DFT results

When the fcc Rh(111)/rocksalt TiN(001)/fcc Rh(111) heterostructure with a TiN thickness of 4 atomic planes (bottom layer first, near-coincidence cell with 16, 11 and 16 surface unit cells, strain no more than 1.6%, twist angles between neighbouring crystals' close-packed directions θ_1 = 4°, θ_2 = 4°, leads mutually twinned) is calculated with r²SCAN (remark: an idealized interface), the upper-interface interlayer spacing, TiN–Rh is 2.26 Å, the nearest-neighbor N-Rh distance (shortest) across the upper TiN/Rh interface is 2.20 Å and the nearest-neighbor Ti-Rh distance (shortest) across the upper TiN/Rh interface is 2.40 Å.